Calculated properties

PBEsol on HSE06 geometries gives the (S<sub>As</sub> + O<sub>As</sub>) complex in ZB gallium(III) arsenide (charge +1, spin 1/2, about Cs symmetry, nucleus: As with 4 Ga at 2.45 to 2.47 Å, 10.12 Å from the atom with the most spin) (remark: this charge is never the stable one; rough, as it's sensitive to the k-mesh) a quadrupole coupling eQVzz/h of ⁷⁵As of -10.4 MHz.